First-principles data

triclinic C6H8B2O4 [P-1] / HSE06+D3 / calculated band gap 4.34 eV
Pb2CdSnTe4 [Cccm] / HSEsol (remark: doubtful: it includes the strain energy of another functional's geometry) / ΔE relative to the I4/mmm configuration -12.26 meV atom⁻¹